First-principles data

When Si-F hydrolysis of Si(OSiH3)(OH)2-F (fluorinated SiO2 cluster model, aqueous, HF-assisted) (3 further explicit waters, etchant at 1 mol/L, associative path) is calculated with B3LYP-D4/C-PCM (remark: this method missed its lab check), the Gibbs free energy increase at 25 °C between the two points that define the ωB97M-V barrier is 74.4 kJ mol⁻¹.